Calculated properties

Within r2SCAN+rVV10, the (102) surface of Sc5Ga3 (I4/mcm) is found to have a surface energy of 1.5 J m-2. The (110) surface of Ti3TlN (Pm-3m) was studied in r2SCAN, where its surface energy equals 1.9 J m-2. the α-Ca(1 1 1) surface was studied in r2SCAN+rVV10, where its surface energy equals 0.6 J m-2. Within r2SCAN, the Ti6ON2(1 1 0) surface (Pnnm) is found to have a surface energy of 2.4 J m-2. the AuSbS(1 0 0) surface (Pnma) was studied in r2SCAN, where its surface energy equals 0.1 J m-2. Within r2SCAN, the (1 1 -1) face of lithiowodginite (LiTa3O8) is found to have a surface energy of 1.2 J m-2. The (1 1 2) face of Cu3AlS4 (copper aluminum sulfide) (I-42m) was studied in r2SCAN, where its surface energy equals 0.6 J m-2. Within r2SCAN, the (0 0 1) face of Fe4Al3Si (iron aluminum silicide) (I4/mmm) is found to have a surface energy of 2.2 J m-2. Within r2SCAN, the (0 0 1) face of Zr3C2 (zirconium carbide) (Fddd) is found to have a surface energy of 2.4 J m-2. Within r2SCAN+rVV10, the (1 1 0) face of AgCd2InS4 (silver cadmium indium sulfide) (Pmn21) is found to have a surface energy of 0.5 J m-2. The (2 1 1) face of Mg3Hg12TiS16 (magnesium mercury titanium sulfide) (I-43m) was studied in r2SCAN+rVV10 (remark: perhaps lowered by a distortion), where its surface energy equals 0.4 J m-2. the intermetallic HfZrZn2(1 0 0) surface (Fm-3m) was studied in r2SCAN, where its surface energy equals 2.1 J m-2.